Formula & Symmetry & Case & Functional & Remark & ΔE$_f$ [eV] \\
\hline
SiGe$_7$ & Amm2 & neutral Ge vacancy ($\mathrm{V_{Ge}}$) (site 2 of 5), 32-atom supercell, Si-rich conditions & LDA & doubtful: it includes the strain energy of another functional's geometry & 2.8 \\
gallium antimonide (GaSb) & I$\bar{4}$m2 & neutral Sb vacancy ($\mathrm{V_{Sb}}$), biaxially strained by +3% in the (001) plane, supercell of 32 atoms, gallium-rich & PBEsol & - & 2.8 \\
Mg$_2$Zn$_2$S$_3$Se & P3m1 & neutral S vacancy ($\mathrm{V_{S}}$) (next to 1 Mg and 3 Zn), pure-element reservoirs, 32-atom supercell & PBE & doubtful: it includes the strain energy of another functional's geometry & 3.8 \\
In3Al5Sb8 & Pm & neutral In vacancy (site 3 of 3), 32-atom cell, from the pure elements & PBEsol & doubtful & 2.0 \\